Simulation summary

Task: estimate the mBEEF result for Mg2Ge2SbAs3 (C2) (remark: doubtful: it includes the strain energy of another functional's geometry).
Answer: energy of mixing from MgGeAs2 and MgGeSb2 in the I-42d structure 13.27 meV/atom